{"formula": "adsorbate-free Ir(111)", "case": "surface Ir atom (bonded to 9 Ir, and to Ti of the adsorbate; 0.1 Å above the adsorbate-free surface's top heavy atom; one of 2 alike) beside the adsorbed product of the step Ti(NMe2)3* → Ti(NMe2)2* + NMe2* (earlier: Ti(NMe2)4 dissociates at its bond to NMe2), areal coverage of 0.98 per square nanometer", "xc": "RPBE ΔSCF on r2SCAN+rVV10 geometries", "remark": "its lab check passed, but had no case like this; the product may have lower forms", "E_B(Ir 4f7/2) (E_F = 0, calibrated to one experimental line) [eV]": 60.34, "Ir 4f7/2 binding energy shift relative to the substrate peak [eV]": -0.47}